DFT results

[PBE+U] MnGeVO4 (I212121): unit cell dimension a = 6.076 angstrom, lattice constant b = 8.777 angstrom, lattice parameter c = 12.22 angstrom
[DFT (PBEsol)] SnZnTi6 (P-6m2), -1% biaxial strain in the (11-20) plane: unit cell dimension a = 5.689 angstrom, lattice parameter c = 4.624 angstrom, crystallographic density Dx = 5.979 g/cm3, average nearest-neighbour interatomic distance = 2.833 angstrom, minimum first-shell distance around Ti = 2.831 angstrom, maximum first-shell Ti–neighbour separation r_max = 2.929 angstrom
[DFT (r2SCAN)] NbMo3C2N2 (Pm), -0.8% biaxial strain in the (010) plane: unit cell dimension a = 4.990 angstrom, lattice constant b = 2.925 angstrom, lattice parameter c = 5.677 angstrom, crystallographic density Dx = 8.673 g/cm3, average nearest-neighbour interatomic distance = 2.176 angstrom, minimum first-shell distance around Nb = 2.195 angstrom
[DFT (PBEsol)] TiTaSiGe (Pmm2), -0.8% biaxial strain in the (010) plane: unit cell dimension a = 3.486 angstrom, lattice constant b = 7.676 angstrom, lattice parameter c = 4.597 angstrom, crystallographic density Dx = 8.898 g/cm3, average nearest-neighbour interatomic distance = 2.584 angstrom, minimum first-shell distance around Ta = 2.566 angstrom